Computed values

Formula	Space group	Theory	Remark	Mixing enthalpy with respect to Pmm2 Zn4Se3Te and Pmm2 Zn4S3Te [meV atom⁻¹]
Zn4Se2STe	Pm	LDA (VWN)	doubtful: it includes the strain energy of another functional's geometry	2.571